First-principles data

Formula	Symmetry	Case	Method	Remark	Result
MAX-phase Zr$_2$GaC	-	(0001) surface	the study of adsorption in HSE06+D4 (starting from r2SCAN's structures)	-	H adsorption energy (HSE06+D4) -1.69 eV; N adsorption energy (HSE06+D4) -2.93 eV; hydrogen adsorption energy minus nitrogen adsorption energy using HSE06 with the D4 dispersion correction 1.238 eV
tetragonal YZr$_4$N$_4$	I4/m, #87	(310) surface	the study of adsorption in HSE06+D4 (starting from r2SCAN's structures)	-	H adsorption energy (HSE06+D4) -0.87 eV; Cl adsorption energy (HSE06+D4) -2.95 eV; hydrogen adsorption energy minus chlorine adsorption energy using HSE06 with the D4 dispersion correction 2.08 eV
Zr2SnC MAX phase	P63/mmc	(0001) surface	the study of adsorption in HSE06+D4 (starting from r2SCAN's structures)	-	H adsorption energy (HSE06+D4) -1.68 eV
C40 tantalum disilicide	P6$_4$22, #181	(11$\bar{2}$1) surface	the study of adsorption in HSE06+D4 (starting from r2SCAN's structures)	-	H adsorption energy (HSE06+D4) -0.36 eV
tetragonal Ca$_4$Sb$_2$Te	I$\bar{4}$2d, #122	(100) surface	the study of adsorption in HSE06+D4 (starting from r2SCAN's structures)	at this coverage	H adsorption energy (HSE06+D4) 0.43 eV
orthorhombic Y$_3$Au$_4$Ga$_7$	Immm, #71	(123) surface	the study of adsorption in HSE06+D4 (starting from r2SCAN's structures)	-	H adsorption energy (HSE06+D4) -0.41 eV; HSE06-D4 adsorption energy of CO -0.91 eV; hydrogen adsorption energy minus CO adsorption energy from HSE06 with the D4 dispersion correction 0.50 eV
orthorhombic YMoB$_4$	Pbam, #55	(110) surface, slab: large	the study of adsorption in HSE06+D4 (starting from r2SCAN+rVV10's structures)	-	H adsorption energy (HSE06+D4) -1.60 eV
Rh3B	Pnma	(001) surface	the study of adsorption in HSE06+D4 (starting from r2SCAN's structures)	-	H adsorption energy (HSE06+D4) -0.878 eV